DFT results

[PBE0-D3(BJ)//ωB97X-D3(BJ)] WOF4 + SiCl2 → WO(SiCl2F)F3 (insertion, gas phase) (remark: the same calculation in ωB97M-V missed its lab check on transition metals' reaction enthalpies): heat of reaction ΔH at 298 K = -154.2 kJ/mol